| Compound | Case | Theory | Remark | Shortest Ta–O bond length [Å] | Longest Ta–O bond [Å] |
|---|---|---|---|---|---|
| amorphous Ta₂O₅ with a surface OH density of 4.7 nm⁻² | surface Ta atom (bonded to 5 O; 3.6 Å below the surface's top heavy atom; one of 4 alike) | r2SCAN+rVV10 | one small patch, and a learned potential made the glass; the surface is metastable, as it has a lower form | 1.80 | 2.05 |